Calculated properties

With r²SCAN with semicore states, we obtain for an O atom (bonded to 1 In, 1 Ga and 1 Zn at 1.90 to 2.11 Å) in glassy InGaZnO₄ (defect-free, quenched sample 4) (remark: such values missed their lab check; a learned potential made the glass) a ¹⁷O quadrupolar coupling constant C_Q of 4.90 MHz.